{"compound": "SiSH2", "space_group": "P4/mmm, no. 123", "method": "DFT-PBE", "minimum optical phonon frequency ω_min at the Γ point (imaginary modes negative) [cm⁻¹]": -113.3}